Computed values

yttrium manganese ruthenium silicide Y2Mn3RuSi4 (space group P-4m2, tetragonal) by DFT-PBEsol (remark: without LO-TO splitting) => highest zone-center phonon 431 cm⁻¹
In4N2AsSb (space group P3m1, trigonal) by MACE-MPA-0 (machine-learned potential) (remark: without LO-TO splitting) => highest zone-center phonon 481 cm⁻¹
Sb2B2P3As (space group P3m1, trigonal) by DFT-PBEsol => density of states within about 0.2 eV of the Fermi level 0.236 states/eV per atom, shear modulus (Hill average) 32.30 GPa, Young's modulus (Hill average) 84.67 GPa, elastic constant C11 209.3 GPa, elastic constant C12 73.29 GPa, elastic constant C13 6.07 GPa
MnNa2TeO6 (space group R3, rhombohedral), magnetic moments reversed on every other (0001) plane by DFT-r2SCAN => volume 12 Å³ per atom
titanium telluride Ti3Te (space group Pm-3n, cubic), +1% strain applied along the [001] axis by DFT-HSE06 => calculated band gap 0.0 eV
TaReGe (space group P-62m) by DFT-HSE06 => calculated band gap 0.0 eV
intermetallic Nb7Ni (space group R-3m, rhombohedral), +1% strain applied along the [11-20] axis by TASK => density of states within about 0.4 eV of the Fermi level 0.878 states/eV per atom
ZrHgCu2S2Te2 (space group C2, monoclinic) by OFR2 => calculated smallest direct gap 0.368 eV